{"compound": "SiI2OC(CH3)(CHC(CH3)(O)) adsorbed on Ru/Si-terminated CsCl-type RuSi(110)", "method": "rev-vdW-DF2", "O-Si bond length within the adsorbate [Å]": 1.70, "longest Si-I bond length within the adsorbate [Å]": 2.64}
{"compound": "transition state of the gas-phase silylation Ru(EtCp)2 + SiH4 → Ru(EtCp)(SiH3) + EtCpH", "system": "singlet path, step 1 of 2; EtCpH: 1-ethylcyclopentadiene", "method": "ωB97X-D3(BJ)", "magnitude of the imaginary frequency [cm-1]": 210, "Ru-H distance (additional bond between the two reactants) [Å]": 1.98, "Ru-H Mayer bond order (additional bond between the two reactants)": 0.19, "total Hirshfeld charge on the first reactant's atoms [e]": 0.08}
{"compound": "bare AlN (10-10) substrate", "system": "surface N atom (bonded to 3 Al, and to Si of the adsorbate; 0.2 Å above the adsorbate-free surface's top heavy atom) beside reacted SiMe2(NMe2)2 (split into C4H12NSi (on Al and N) and C2H6N (on Al)), adsorbed at an areal density of 1.08/nm²", "method": "r2SCAN on r2SCAN+rVV10 geometries", "remark": "other products may be lower", "Bader charge of N (ground state) [e]": -2.38, "Bader charge of N (with the core hole, counting its charge) [e]": -1.77}
{"compound": "H3PO4-assisted Si-O hydrolysis step in aqueous etching of SiO2 (modeled by the Si(OH)3-OSiH3 cluster)", "system": "1 M etchant, 3 more waters treated explicitly, associative channel", "method": "r2SCAN-D4/SMD//B3LYP-D4", "remark": "this method missed its lab check", "Gibbs energy of the reactant complex relative to the separated reactants (25 °C) [kJ/mol]": 4.5, "Gibbs energy of the first transition state relative to the separated reactants (Si-O forms, 25 °C) [kJ/mol]": 59.2, "Gibbs energy of the first intermediate relative to the separated reactants (adduct, 25 °C) [kJ/mol]": 57.2, "Gibbs energy of the second transition state relative to the separated reactants (H transfer, 25 °C) [kJ/mol]": 59.7, "Gibbs energy of the second intermediate relative to the separated reactants (adduct, 25 °C) [kJ/mol]": 61.3, "Gibbs energy of the third intermediate relative to the separated reactants (adduct, 25 °C) [kJ/mol]": 73.7}
{"compound": "amorphous Si3N4 surface with 4.3 NH2 nm⁻² and 4.3 NH nm⁻²", "system": "reaction N-H* + MoO2Br2 → N-MoO2Br* + HBr at a full inhibitor layer of acetylacetone (enol) (bound by Hacac + NH2* → C5H7O2* + NH3; 3.4 per nm²), less one molecule per cell,, at a gas pressure of 10 Pa, in a 1.16 nm² simulation cell", "method": "transition-state theory on HSE06-D3(BJ)//r2SCAN+rVV10", "remark": "not checked against measurements; from a constrained structure, not a true saddle; its edge-sharing tetrahedra may be unusually reactive; one patch of a glass that a learned potential made; the products lie above the transition state; the slab has a lower form; with estimated vibrations", "log10 of the net rate per site in s⁻¹, ignoring competing reactions (250 °C)": -1.2, "log10 of the net rate per site in s⁻¹, ignoring competing reactions (400 °C)": -0.7, "log10 of the net rate per site in s⁻¹, ignoring competing reactions (550 °C)": -0.4}
{"compound": "gas-phase dissociative electron attachment e⁻ + InMe2(NiPr2) → InMe(NiPr2)⁻ + CH3", "method": "ωB97M-V//ωB97X-D3(BJ)", "remark": "not checked against measurements", "thermochemical threshold energy at 0 K [eV]": 1.18}
{"compound": "the reaction CH2N* → HCN* + H* on Al/Rh-terminated RhAl(110)", "method": "r2SCAN+rVV10//rev-vdW-DF2", "remark": "not checked against measurements", "reaction energy (each species adsorbed separately) [eV]": 0.12}
{"compound": "*SiBrI2 → *SiI2 + *Br on TaSi2(10-12) (Si-terminated)", "method": "optB88-vdW//rev-vdW-DF2", "remark": "not checked against measurements", "reaction energy (each species adsorbed separately) [eV]": -0.22}
{"compound": "nonpolar orthorhombic Pbcn HfO2 co-doped with 3.12 cat.% Y and 3.12 cat.% Sc and charge-compensated by vacancies on 1.56% of the oxygen sites", "system": "zero stress, one Hf30YScO63 special quasirandom structure (SQS)", "method": "HSE06 on r2SCAN+rVV10 geometries", "remark": "not checked against measurements", "computed band gap (counting any defect levels) [eV]": 5.45}
{"compound": "PH3 on unpassivated, bare Al(111)", "system": "undissociated, 0.91 molecules/nm²", "method": "r2SCAN+rVV10", "remark": "some Bader basins are ill defined", "net Bader charge on the adsorbate [e]": -0.13}
{"compound": "unsupported (010) nanosheet comprising 6 cationic layers of orthorhombic Pca21-HfO2", "system": "polar axis along c, 2 O per surface replaced by 2 F each, per 26 Å² cell", "method": "r2SCAN+rVV10", "remark": "not checked against measurements", "change from the bulk in the spacing between cation layers 1 and 2 (counted from the surface, mean of both faces) [%]": 9.2, "change from the bulk in the spacing between cation layers 2 and 3 (counted from the surface, mean of both faces) [%]": -1.5, "change from the bulk in the spacing between cation layers 3 and 4 (counted from the surface, mean of both faces) [%]": 2.0}
{"compound": "a single Al adatom at an A step (with a square microfacet) of Cu(111)", "method": "transition-state theory on PBEsol with r2SCAN+rVV10's prefactor", "remark": "the same calculation in r2SCAN+rVV10 missed its lab check on barriers; the prefactor is assumed, and may be tenfold off", "rate per path of descending the step by exchange (25 °C) [s⁻¹]": 6.1e+09, "rate per path of descending the step by exchange (100 °C) [s⁻¹]": 2.1e+10, "rate per path of descending the step by exchange (250 °C) [s⁻¹]": 8.4e+10}
{"compound": "HfAl3", "space_group": "No. 139", "system": "randomly distributed Al vacancies, 6.2 point defects per 100 sites of the D0₂₂ lattice, corresponding to 8% of the aluminum sites", "method": "DFT (PBEsol)", "shortest distance from Hf to the nearest Hf [Å]": 3.01, "shortest distance from Hf to the nearest Al [Å]": 2.73, "shortest distance from Al to the nearest Al [Å]": 2.62}
{"compound": "electron-induced heterolytic cleavage HfFCl2 → HfCl2⁺ + F⁻ in the gas phase", "method": "B2GP-PLYP-D3(BJ)//ωB97X-D3(BJ)", "remark": "not checked against measurements", "thermochemical threshold energy at 0 K [eV]": 10.91}
{"compound": "gas-phase abstraction Pt(CH3)2(cod) + CH3 → Pt(cyclo[CH2CH2CHCHCH2CHCHCH])(CH3)2 + CH4", "system": "cod: 1,5-cyclooctadiene", "method": "transition-state theory with Eckart tunneling on PBE0-D3(BJ)//ωB97X-D3(BJ)", "remark": "not checked against measurements", "log10 of the rate constant in cm³ molecule⁻¹ s⁻¹ (100 °C, high-pressure limit)": -15.0, "log10 of the rate constant in cm³ molecule⁻¹ s⁻¹ (200 °C, high-pressure limit)": -14.7, "log10 of the rate constant in cm³ molecule⁻¹ s⁻¹ (300 °C, high-pressure limit)": -14.4, "log10 of the rate constant in cm³ molecule⁻¹ s⁻¹ (400 °C, high-pressure limit)": -14.1}
{"compound": "clean (100) surface of TiN", "system": "reaction acetone → C3H5O* + H* (by C-H scission, on the surface's metal atoms), 1.16 nm² supercell", "method": "RPBE//r2SCAN+rVV10", "remark": "r2SCAN+rVV10 missed its lab check on barriers", "activation barrier (from the adsorbed state) [eV]": 0.92, "transition-state energy (relative to the separated reactants) [eV]": 0.93}
{"compound": "gas-phase reaction AgCl(OH2) → AgCl + H2O", "method": "r2SCAN-D4//PBE0-D3(BJ)", "remark": "not checked against measurements", "bond dissociation enthalpy at 298 K [kJ/mol]": 82.6}
{"compound": "one Pd atom on free-standing monolayer 1T-PtSe2 with one Pt vacancy", "system": "at its deepest site", "method": "r2SCAN+rVV10", "remark": "a much deeper state that heals the lattice may be missing", "height above the sheet's mid-plane [Å]": 0.14, "Bader charge of Pd [e]": 0.24, "Hirshfeld moment of Pd [μB]": 0.00, "net spin moment [μB]": 0, "shortest Pd-Se distance [Å]": 2.48}
{"compound": "MnP-type nickel monosilicide", "system": "complex formed by a missing Ni atom and a Ru-for-Ni substitution, at the global minimum of its migration energy profile", "method": "RPBE", "remark": "a rival form or path lies close; not checked against measurements", "lowest principal value of the elastic dipole (positive if it expands the crystal) [eV]": -3.5, "middle principal value of the elastic dipole (positive if it expands the crystal) [eV]": -0.2, "highest principal value of the elastic dipole (positive if it expands the crystal) [eV]": 2.8}
{"compound": "gas-phase dissociation WO(NMe2) → WO + NMe2", "method": "r2SCAN-D4//ωB97X-D3(BJ)", "remark": "not checked against measurements; a ground state's spin is unsure", "bond dissociation energy at 0 K [eV]": 3.87}
{"compound": "AlCu", "space_group": "No. 12", "system": "0.2 at.% Al-rich, unit cell with β = 125°", "method": "RPBE + dilute-defect thermodynamics", "remark": "the same calculation in r2SCAN missed its lab check on diffusion in compounds; a lower path may exist", "effective activation energy at 300 °C of diffusion by the Al antisite-vacancy pair, formation plus migration (along a) [eV]": 1.16, "effective activation energy at 300 °C of diffusion by the Cu antisite-vacancy pair, formation plus migration (along a) [eV]": 3.18}
{"compound": "Y on the Zr sublattice at the 180° domain boundary on (100) in polar orthorhombic ZrO2 (Pca2_1, No. 29)", "system": "with the tetragonal pattern reversed and the polar layers in register, charge -1, defect at (0, 0, 0) of the non-polar parent's cell, one defect per 51 Å² of wall", "method": "PBEsol on r2SCAN+rVV10 geometries", "remark": "not checked against measurements; uncorrected for its images' field, which can attract the wall", "binding energy to the wall (positive if they attract) [eV]": 0.088, "size of its energy difference between the two domains [eV]": 0.000}
{"compound": "amorphous LaAlO3", "system": "reaction La-O + HF → La-F + H-O of one molecule with one La-O bond, at one 2.22 Å bond picked for a low product, with the attacked La bonded to 6 O, and the leaving O to 3 La at angles of 118° and 127° to the bond", "method": "r2SCAN+rVV10", "remark": "this method missed its lab check on reaction energies; a learned potential made the glass; other bonds change too; the search is unsure in glasses with a metal; the molecule falls apart with no barrier; the attacked bond doesn't fully break", "free energy of reaction (each gas at 1 bar, 25 °C) [eV]": -2.10, "free energy of reaction (each gas at 1 bar, 400 °C) [eV]": -1.53, "free energy of reaction (each gas at 1 bar, 900 °C) [eV]": -0.79}
{"compound": "AsO + Br⁻ channel of DEA to gaseous AsOBr", "method": "CCSD(T)//ωB97X-D3(BJ)", "remark": "not checked against measurements", "thermochemical threshold energy at 0 K [eV]": -0.48}